First-principles data

Calculations on InN (11-20) (3.6 Å film) with PBEsol yield a valence band maximum below the vacuum level of 5.52 eV.
With LDA, we obtain for a two-dimensional crystal of monoclinic Sb3GaSe4Te2 (space group #8) (1 layer) (remark: doubtful) a valence band maximum below the vacuum level of 4.99 eV.
Calculations on rhombohedral ordered Mg0.5Zn0.5O (11-20) (space group #160) (9.7 Å film) with PBEsol yield a valence band maximum below the vacuum level of 5.55 eV.
Calculations on a two-dimensional crystal of rhombohedral InSbSeTe2 (space group #160) (3 layers) with revPBE+D3(BJ) (remark: doubtful) yield a valence band maximum below the vacuum level of 5.08 eV.